## a-Ga-Zn-O (cation ratio Ga:Zn = 1:2), O atom (neighbours Zn at 1.95 Å (which has 3 O), Zn at 1.99 Å (4 O), Ga at 2.06 Å (5 O), Zn at 2.11 Å (5 O); 2.63 Å from the defect) at an O vacancy (charge +2; the missing O was bonded to 4 Zn; nearest metals Zn at 2.2 Å, Zn at 2.6 Å, Zn at 2.8 Å, Ga at 3.1 Å and Zn at 3.3 Å), 1 eV broadening, energy scale calibrated to ZnO's measured peak
r²SCAN with half a core hole results
remark: such values missed their lab check; a learned potential made the glass; includes a lasting rearrangement of the glass
X-ray absorption onset E_onset at the O K edge (0.25 Mb criterion): 532.06 eV
centre of gravity of the oxygen K-edge X-ray absorption spectrum over 528–548 eV: 538.71 eV
oxygen K-edge absorption peak energy (1st of 3 peaks): 534.2 eV
absorption peak position E_peak at the O K edge (peak 2 of 3): 538.4 eV
hν at O K-edge XAS peak 3 of 3: 544.2 eV

## a-In-Ga-O (cation ratio In:Ga = 1:1), H atom (neighbours Ga at 1.55 Å (which has 4 O), In at 2.02 Å (6 O); nearest O at 2.23 and 2.39 Å) at interstitial H (charge -1; as H on metal; nearest metals Ga at 1.5 Å, In at 2.0 Å, In at 2.8 Å, Ga at 3.1 Å and In at 3.5 Å)
r2SCAN meta-GGA results
remark: such values missed their lab check, which had only other elements; a learned potential made the glass; usually not the lowest form at this charge
nuclear quadrupole coupling constant C_Q of ²H: 0.103 MHz
quadrupolar asymmetry parameter ηQ: 0.11

## Al₇BN₈ (space group Cm), As at an interstitial site (Asᵢ), an ordered alloy
HSE06 hybrid DFT results
remark: a lower state may be missing; the host's gap may be too narrow; this method missed its lab check
(3+/+) thermodynamic transition level above the valence band edge: 2.01 eV
(3+/+) thermodynamic transition level below the conduction band edge: 3.03 eV
(+/−) thermodynamic transition level above the valence band edge: 3.29 eV
(+/−) thermodynamic transition level below the conduction band edge: 1.76 eV
(−/3−) thermodynamic transition level above the valence band edge: 4.09 eV
(−/3−) thermodynamic transition level below the conduction band edge: 0.96 eV

## amorphous In-Zn oxide (In:Zn = 1:5), Zn atom (bonded to 5 O; to 4 O without the defect; 2.41 Å from the defect) at interstitial H (charge +1; as a hydroxyl; nearest metals Zn at 2.4 Å, Zn at 2.4 Å, Zn at 2.5 Å, Zn at 2.8 Å and Zn at 2.8 Å)
r2SCAN meta-GGA results
remark: such values missed their lab check; a learned potential made the glass
⁶⁷Zn quadrupole coupling constant (C_Q): -11.8 MHz
quadrupolar asymmetry parameter ηQ: 0.47

## diffusion of the interstitial F along the coincidence interface of Si-terminated CoSi2(111) with β-Si3N4(0001), matched at 4:1 surface cells, rotated by 0°, Si3N4 strained by -1.2% and -1.2%
DFT (PBEsol) results
remark: the same calculation in r2SCAN missed its lab check; an idealized interface; some host atoms leave their sites in the lowest form; depends on the coverage, as the cell is narrow
energy of the defect at the boundary minus that of the same defect in bulk CoSi₂: -1.69 eV

## HfO₄Zr (space group Pc), Si atom occupying a Hf lattice site adjacent to a W atom occupying a Hf lattice site (Si_Hf–W_Hf), polar orthorhombic phase, Hf and Zr in alternate (001) planes, charge 0, spin 1, about C1 symmetry
HSE06 hybrid DFT results
total hafnium spin population: 0.02 electrons
total oxygen spin population: 0.41 electrons
total silicon spin population: 0.00 electrons
total tungsten spin population: 1.50 electrons
total zirconium spin population: 0.07 electrons

## zincblende CdS (space group F4̄3m), Pt at an interstitial site (Ptᵢ)
DD-RSH-CAM results
remark: a lower state may be missing; spin-orbit coupling matters here, and is left out; less sure for a partly filled d or f shell; this method missed its lab check
(2+/+) thermodynamic transition level above the valence band edge: 0.71 eV
(2+/+) thermodynamic transition level below the conduction band edge: 1.97 eV
(+/0) thermodynamic transition level above the valence band edge: 1.18 eV
(+/0) thermodynamic transition level below the conduction band edge: 1.50 eV

## NW (space group Pm3̄m), Cᵢ diffusion, on the way C takes a site of N and pushes that atom out, under 1 bar each of CH4 and H2, as if the solution stayed dilute and no compound formed
RPBE + harmonic transition-state theory on rescaled r²SCAN geometries and vibrations results
remark: not checked against measurements; a lower path may have been missed; reaching this path from the most stable site may cost more; beyond the dilute limit, so only a formal value
log₁₀ of the permeability Φ (atoms m⁻¹ s⁻¹) at 800 °C: -2.5

## H-saturated (2×1) dimer surface of Si(100), one H per dimer atom, after 6.8 nm⁻² of H→F exchange, one impact of a neutral 25 eV Ar atom, incident along the normal, aimed at a point 0.1 Å from the highest Si atom, on a line that passes 0.59 Å from F 1.5 Å above the top and 0.10 Å from Si at the top, slab at 0 K, depths below the host's highest atom, negative above it
r²SCAN molecular dynamics results
remark: one trajectory, not a mean
substrate kinetic energy Ek at 1.2 fs: 0.00 eV
substrate kinetic energy Ek at 7.1 fs: 0.00 eV
substrate kinetic energy Ek at 13.1 fs: 0.06 eV
substrate kinetic energy Ek at 19.7 fs: 3.07 eV
substrate kinetic energy Ek at 21.3 fs: 5.28 eV
substrate kinetic energy Ek at 30.3 fs: 16.23 eV

## Ca adatom on a free-standing 1T-SnS₂ monolayer containing a single top-layer S vacancy, where it lands from above
r²SCAN+rVV10 results
remark: this method missed its lab check
z (mid-plane of the sheet = 0): 2.56 Å

## interstitial O near the GeO₂/Ge(001) interface, 0.6 Å into the amorphous GeO2 from interface 1, bonded to 2 Ge at charge 0, bonded to 2 Ge at charge -2
HISS results
remark: one site in one model; shallow levels aren't counted; the defect moves or rebonds away from this site
charge state stable for all Fermi levels in the Ge band gap: 0.00 e

## a-Ga-Zn-O (cation ratio Ga:Zn = 1:5), Zn atom (bonded to 4 O and 1 H; to 4 O without the defect; 1.78 Å from the defect) at an O vacancy holding one H (charge +1; as H on metal; the missing O was bonded to 1 Ga and 3 Zn; nearest metals Zn at 1.9 Å, Ga at 2.0 Å, Zn at 2.0 Å, Zn at 2.4 Å and Zn at 3.1 Å)
HSE06 on r²SCAN geometries results
remark: such values missed their lab check; a learned potential made the glass
⁶⁷Zn quadrupole coupling constant (C_Q): 21.2 MHz

## unsupported 6-cation-layer HfO₂ (100) slab cleaved from the centrosymmetric orthorhombic Pbcn phase, indexed on a 4.9 × 5.7 × 5.2 Å cell, at -1.5% biaxial strain, bare
PBEsol on r²SCAN+rVV10 geometries results
remark: not checked against measurements; it may have no barrier to the lower form; only metastable
surface energy per unit area (mean of both faces, relative to the equally strained crystal): 2.06 J m⁻²
E − E_bulk(monoclinic P21/c, unstrained): 759.2 meV per cation
abs(E_vac(top face) − E_vac(bottom face)): 0.00 eV

## chlorinated α-Al2O3(0001), with 5.1 terminal Cl and 5.1 bridging OH per nm², surface Al atom (bonded to 3 O, and to N of the adsorbate; 2.2 Å below the adsorbate-free surface's top heavy atom) beside the adsorbed product of the step O-H* + Zr(NMe2)4 → O-Zr(NMe2)3* + HNMe2, coverage 0.73 per nm²
r²SCAN ΔSCF on r²SCAN+rVV10 geometries results
remark: its lab check passed, but had no case like this; the product may have lower forms
Al 2p3/2 chemical shift referenced to the substrate's own Al 2p3/2 line: -0.29 eV
initial-state component of the Al 2p3/2 binding energy shift with respect to the substrate line: -0.37 eV
ΔBE_final(Al 2p3/2) vs. substrate peak: 0.08 eV

## RhSi (space group Pnma), Ru atom occupying a Rh lattice site (Ru_Rh), rich limits set by the pure elements or spontaneous vacancies, ignoring other compounds
optB86b-vdW on r²SCAN geometries results
remark: not checked against measurements
Ru impurity formation energy in the Rh-rich limit, referenced to bulk Ru: 0.52 eV
Ru impurity formation energy in the Si-rich limit, referenced to bulk Ru: -1.05 eV

## reaction Al(N(CH3)2)(dmap)* → Al(dmap)* + N(CH3)2* on Al/Cu-terminated θ-CuAl2(101), dmap: 1-dimethylamino-2-propoxide
rev-vdW-DF2 results
remark: this method missed its lab check
activation barrier relative to the adsorbed reactant: 0.92 eV

## SiHCl₃* → SiCl₃* + H* on Ni/Si-terminated NiSi(111) with 1.9 EtCp/nm² preadsorbed, 1.54 nm² cell
RPBE//rev-vdW-DF2 results
remark: any barrier to entering the layer is left out; the saddle is mainly another motion than the bond's breaking
TS energy vs. gas-phase reactant: 0.67 eV

## PtAl2 (space group Fm-3m), Nb on Al's site
optB86b-vdW on r²SCAN geometries results
remark: not checked against measurements
heat of solution of niobium (references: bulk Nb and bulk Al): 1.54 eV

## Ge diffusion along the coincidence interface of Rh(111) with O-terminated α-quartz SiO2(0001), matched at 13:4 surface cells, rotated by 13.9°, SiO2 strained by -1.5% and -1.5%
r2SCAN meta-GGA results
remark: this method missed its lab check; an idealized interface; metastable, as the host can rebuild around the defect
migration activation energy Em of interstitial(cy) Ge parallel to [1̄01]: 1.33 eV
migration activation energy Em of interstitial(cy) Ge parallel to [12̄1]: 1.33 eV

## amorphous mixed oxide of indium, gallium and zinc in the atomic proportions 2:3:1, O atom (bonded to 1 In, 2 Ga and 1 Zn; 3.25 Å from the defect) at interstitial H (charge -1; as a hydroxyl; nearest metals Ga at 2.4 Å, Ga at 2.5 Å, In at 2.6 Å, Ga at 2.7 Å and In at 2.9 Å)
r2SCAN meta-GGA results
remark: not checked against measurements; a learned potential made the glass; it may ionize in a larger cell; metals trap two of the electrons, and in HSE06 such forms are almost never as stable as charge +1; without the cell's charged background, about 0.2 eV higher per unit of positive charge; with the core hole its sign may differ
O 1s BE shift (initial state only) vs. mean O BE of the defect-free film: -0.14 eV
O 1s binding energy shift without final-state effects, relative to the same atom in the absence of the defect: -0.11 eV

## Ge(100)-(2×1), with one SH and one H on each dimer, and every SH on the same side of the row, reaction S-H* + WF6 → S-WF5* + HF (first ligand exchange), 1.28 nm² cell
transition-state theory on HSE06-D3(BJ)//r²SCAN+rVV10 with a ωB97M-V cluster correction results
remark: r2SCAN+rVV10 missed its lab check on barriers
common logarithm of the barrier-crossing frequency per free site, in s⁻¹, from the gas at 1 Torr and 100 °C: -10.3
common logarithm of the barrier-crossing frequency per free site, in s⁻¹, from the gas at 1 Torr and 200 °C: -8.1
common logarithm of the barrier-crossing frequency per free site, in s⁻¹, from the gas at 1 Torr and 300 °C: -6.7
common logarithm of the barrier-crossing frequency per free site, in s⁻¹, from the gas at 1 Torr and 400 °C: -5.7
lg(k/s⁻¹), adsorbed state → TS, at 100 °C: -3.7
lg(k/s⁻¹), adsorbed state → TS, at 200 °C: -0.7

## gas-phase ligand exchange between TiH₂I₂ and AlH₃ to form TiH₃I and AlH₂I
ωB97X-D3(BJ) results
length of the first reactant's titanium–iodine bond undergoing reaction: 2.50 Å
Ti-I Mayer BO (reacting bond, reactant 1): 1.24
Hirshfeld partial charge on the Ti atom of the first reactant: 0.34 e
bond distance d(Al–H) (reactant 2, reacting bond): 1.59 Å
Mayer bond order of the reacting Al-H bond in the second reactant: 0.95
aluminum partial charge in reactant 2 (Hirshfeld scheme): 0.49 e

## gas-phase ion-pair formation e⁻ + InH(NMe2)2 → InH(NMe2)⁻ + NMe2⁺ (rearranged) + e⁻
B2GP-PLYP-D3(BJ)//ωB97X-D3(BJ) results
remark: not checked against measurements
reaction threshold energy from thermochemistry at 0 K: 6.62 eV

## amorphous SiO₂ with a surface OH density of 4.1 nm⁻², band of the bend of OH bonded to Si (mixed with the Si-O stretch of OH bonded to Si; one mode per cell) at the reacting site after the step O-H* + (O)2Hf(NEtMe)2* → (O)3Hf(NEtMe)* + HNEtMe (earlier: Hf(NEtMe)4 binds at O-H and loses NEtMe as HNEtMe, then the grafted group loses NEtMe as HNEtMe to another O-H), 1.5 nm² cell
DFT (PBEsol) results
remark: such values missed their lab check in r2SCAN+rVV10; one small patch, and a learned potential made the glass; the product may have lower forms
harm. freq.: 902 cm-1

## CoSi₂ (space group Fm3̄m), vacancy-assisted Ni migration, starting from Ni on Si's site and a vacancy of Si, whose lowest pair has Ni moved to Co's site
RPBE on r²SCAN geometries results
remark: not checked against measurements; an upper bound; a lower path may be missing; activation energies built on it missed their lab check
migration barrier in all three dimensions: 1.67 eV
peak energy of the highest impurity–vacancy exchange step, measured from the most strongly bound impurity–vacancy pair: 1.19 eV

## S out-diffusion at Si-terminated TaSi₂(101̄2), 1.0 S atoms/nm², from its most stable site up to 2.15 Å deep to that on the surface
r²SCAN+rVV10 on rescaled rev-vdW-DF2 geometries results
remark: not checked against measurements; a host atom moved far off its site; metastable, as a structure with a displaced host atom lies over 1 eV lower; a lower route may have been missed
ZPE-uncorrected overall barrier: 0.65 eV

## clean Au(111), Cl atom (in Cl4Mo; bonded to Mo, and to Au of the surface; one of 2 alike) of the adsorbed product of the step MoCl5 → MoCl4* + Cl*, coverage 0.86 per nm²
RPBE ΔSCF on r²SCAN+rVV10 geometries results
remark: not checked against measurements; the real surface's full reconstruction is left out; the product may have lower forms
ΔBE(Cl 2p3/2) vs. Cl bonded to H in HCl(g) (adsorbate-free surface work function Φ added): -4.74 eV

## a 6-atom In cluster on Rh(111), unreacted with the surface
RPBE results
remark: the same calculation in r2SCAN+rVV10 missed its lab check; a larger cell may hold a lower, longer shape; the program warned about an electronic state
E(heaped or upright) − E(flat-lying): 0.82 eV

## amorphous In-Ga-Zn oxide (In:Ga:Zn = 10:1:1), Zn atom (bonded to 4 O; 3.53 Å from the defect) at an O vacancy holding one H (charge +1; as H on metal; the missing O was bonded to 3 In and 1 Zn; nearest metals In at 2.2 Å, In at 2.3 Å, Zn at 2.7 Å, In at 2.7 Å and Zn at 3.6 Å)
LAK on r²SCAN geometries results
remark: such values missed their lab check; a learned potential made the glass
⁶⁷Zn quadrupole coupling constant (C_Q): 20.6 MHz

## amorphous In-Ga-Zn oxide (In:Ga:Zn = 1:4:1), O atom (bonded to 1 In and 2 Ga; 1.81 Å from the defect) at interstitial H (charge -1; as a hydroxyl; nearest metals Ga at 2.5 Å, Ga at 2.5 Å, Ga at 2.7 Å, Ga at 2.9 Å and Zn at 2.9 Å)
HSE06 on r²SCAN geometries results
remark: such values missed their lab check; a learned potential made the glass; metals trap two of the electrons, and in HSE06 such forms are almost never as stable as charge +1; includes a lasting rearrangement of the glass
electric quadrupole coupling constant C_Q of the O-17 nucleus: 4.43 MHz

## wurtzite AlN (space group P63mc), Cd on Al's site, charge +1, spin 1, about C1 symmetry, nucleus: N with 3 Al at 1.85 to 1.90 Å and 1 Cd at 2.11 Å, 3.47 Å from the atom with the most spin
HSE06 hybrid DFT results
¹⁴N Fermi contact hyperfine constant: 3.59 MHz
¹⁴N anisotropic hyperfine constant b (A∥ = a + 2b): 7.16 MHz
e²Qq/h (¹⁴N): 3.18 MHz
electric field gradient asymmetry parameter: 0.11
integrated spin magnetization in the atom's Voronoi volume: 0.304 electrons
atomic s spin population ρs (PAW sphere): 0.007 electrons

## Li/Ta co-doped rocksalt AlN with 16.7% Li and 16.7% Ta on the cation sites, stress-free, one quasi-random Al32Li8Ta8N48 cell
HSE06 on r²SCAN+rVV10 geometries results
remark: not checked against measurements
ΔE_VBM with respect to the wurtzite phase (aligned at anion sites): -0.38 eV
conduction-band offset relative to the wurtzite phase, aligned at the anions: -0.18 eV